Computed values

HSE run on alpha-quartz SiO2, complex of Si-site C and Si-site Ge, net spin 1 μB at charge +1 and 0 μB at charge 0 (remark: one vibration describes it poorly; such values missed their lab check) finished: energy of the effective phonon mode at charge +1, 1D configuration coordinate for the +1/0 transition = 27 meV, dimensionless Huang–Rhys coupling constant S for the defect relaxing in charge state 0 from its charge +1 geometry = 41, energy of the effective phonon mode at charge 0, 1D configuration coordinate for the +1/0 transition = 69 meV, FWHM at 0 K of the luminescence from electron capture by a centre of charge +1 = 0.55 eV
PBE0-D3(BJ)/SMD//B3LYP-D4 run on B(OH)2-OSi(OH)3 + F⁻ reaction in water (B-O cleavage, borosilicate glass cluster model), no further explicit waters, etchant at 1 mol/L, associative path (remark: this method missed its lab check; with so few waters the separated reactants lie too high, so the etchant seems too reactive) finished: relative Gibbs energy of the pre-reactive complex (25 °C, separated reactants as zero) = -67.8 kJ mol⁻¹, activation free energy from the separated reactants to the first transition state (B–F bond formation) at 25 °C = -27.0 kJ mol⁻¹, Gibbs energy of the addition intermediate at 25 °C measured from the isolated reactants = -67.5 kJ mol⁻¹, G(TS2) − G(separated reactants) for the B–O bond-breaking step at 25 °C = 17.2 kJ mol⁻¹, ΔG_PC relative to isolated reactants (T = 25 °C) = -36.5 kJ mol⁻¹